Computed values

Ca5As4P4 in C2/m, monoclinic, (0 1 0)-oriented surface, t_film = 12.1 Å by DFT (PBEsol) -> surface energy 0.63 J/m2
MgNi2H3 in Cmce, orthorhombic, (1 1 0)-oriented surface, t_film = 8.0 Å by PET-OMat-S (machine-learned potential) -> surface energy 0.83 J/m2
BaAg4As2 in P4_2/mnm, tetragonal, (0 0 1)-oriented surface, t_film = 6.4 Å by HSE06 hybrid DFT (remark: doubtful: it includes the strain energy of another functional's geometry) -> surface energy 0.67 J/m2
InAl5As6 in C2, monoclinic, (1 0 0)-oriented surface, t_film = 18.3 Å by DFT-LDA (remark: doubtful: it includes the strain energy of another functional's geometry) -> surface energy 0.94 J/m2
CsRhSe2 in R3m, rhombohedral, (11-20)-oriented surface, t_film = 7.8 Å by r2SCAN meta-GGA -> surface energy 0.46 J/m2
Fr2PtH2 in I4/mmm, tetragonal, (1 0 0)-oriented surface, t_film = 6.6 Å by HISS (remark: doubtful: it includes the strain energy of another functional's geometry) -> surface energy 0.54 J/m2
Ta3Mo2 in I4/mmm, tetragonal, (1 1 0)-oriented surface, t_film = 4.5 Å by EAM (force field) -> surface energy 2.08 J/m2
SnSe3 in P2_1/m, monoclinic, (0 1 0)-oriented surface, t_film = 8.2 Å by HSE06 hybrid DFT (remark: doubtful: it includes the strain energy of another functional's geometry) -> surface energy 0.13 J/m2
RuRh2 in I4/mmm, (001) surface, 11.3 Å film by r2SCAN+SOC -> surface energy 2.51 J/m2
Ag4TeSe5 in I4/m, tetragonal, (1 1 0)-oriented surface, t_film = 18.5 Å by DFT (PBEsol) -> surface energy 0.46 J/m2
Sc5Bi4Te in I4/m, tetragonal, (1 0 0)-oriented surface, t_film = 9.3 Å by PET-MAD-S 1.6 (machine-learned potential) -> surface energy 0.66 J/m2
Ni3Sn in P6_3/mmc, hexagonal, (10-10)-oriented surface, t_film = 4.5 Å by WC (remark: doubtful: it includes the strain energy of another functional's geometry) -> surface energy 1.72 J/m2
Ti3Fe2Ga in P4/mmm, tetragonal, (1 1 0)-oriented surface, t_film = 4.1 Å by DFT (PBEsol) -> surface energy 2.12 J/m2
Ta2W in I4/mmm, tetragonal, (0 0 1)-oriented surface, t_film = 9.8 Å by mBEEF (remark: doubtful: it includes the strain energy of another functional's geometry) -> surface energy 2.80 J/m2
MgTl2SiTe4 in I-42m, tetragonal, (1 0 0)-oriented surface, t_film = 12.5 Å by DFT (PBEsol) -> surface energy 0.19 J/m2
Ga3PAs2 in C2, (100) surface, 5.9 Å film by DFT (PBEsol) -> surface energy 0.81 J/m2
purple plague (AuAl2) in Fm-3m, (311) surface, 16.3 Å film by r2SCAN+SOC -> surface energy 1.69 J/m2
BeZnS2 in Pna2_1, orthorhombic, (1 0 0)-oriented surface, t_film = 9.3 Å by SCAN+rVV10 (remark: doubtful: it includes the strain energy of another functional's geometry) -> surface energy 0.67 J/m2
Ti2TaW2Mo4 in C2/m, (100) surface, 6.4 Å film by EAM (force field) -> surface energy 2.15 J/m2
Y2AuSi2 in P4/mbm, tetragonal, (1 0 0)-oriented surface, t_film = 13.6 Å by DFT (PBEsol) -> surface energy 1.43 J/m2
TaRh2 in Cmcm, (001) surface, 9.7 Å film by r2SCAN meta-GGA -> surface energy 2.67 J/m2
MgScAu2Si2 in P-6m2, hexagonal, (11-20)-oriented surface, t_film = 8.4 Å by PET-OMat-S (machine-learned potential) -> surface energy 1.23 J/m2
Pd5Ge in C2/m, monoclinic, (1 1 0)-oriented surface, t_film = 4.4 Å by HISS (remark: doubtful: it includes the strain energy of another functional's geometry) -> surface energy 1.33 J/m2
RbSiH3 in P21/m, (110) surface, 14.0 Å film by PBEsol+D3(BJ) (remark: doubtful: it includes the strain energy of another functional's geometry) -> surface energy 0.28 J/m2
BaYCo4P4 in P4/mmm, (101) surface, 7.0 Å film by HSE06 hybrid DFT (remark: doubtful: it includes the strain energy of another functional's geometry) -> surface energy 1.15 J/m2
Zr2Si in I4/mmm, (100) surface, 9.7 Å film by r2SCAN meta-GGA -> surface energy 1.94 J/m2
RuPt in P4/mmm, tetragonal, (1 1 0)-oriented surface, t_film = 11.4 Å by vdW-DF3-opt1 -> surface energy 2.83 J/m2
Ca2CdSbBi in Cmc2_1, orthorhombic, (1 0 0)-oriented surface, t_film = 7.0 Å by DFT (PBEsol) -> surface energy 0.82 J/m2
Sc4PdCu2Ga in R-3m, rhombohedral, (10-10)-oriented surface, t_film = 5.3 Å by r2SCAN meta-GGA -> surface energy 1.52 J/m2
TiCrAlC in P-6m2, hexagonal, (11-20)-oriented surface, t_film = 5.8 Å by MACE-MPA-0 (machine-learned potential) -> surface energy 2.25 J/m2
Ti4CoZn3 in P4/mmm, tetragonal, (1 1 0)-oriented surface, t_film = 10.7 Å by PET-OMat-S (machine-learned potential) -> surface energy 1.68 J/m2
TaCo3 in I4/mmm, tetragonal, (1 0 0)-oriented surface, t_film = 7.2 Å by HISS (remark: doubtful: it includes the strain energy of another functional's geometry) -> surface energy 1.64 J/m2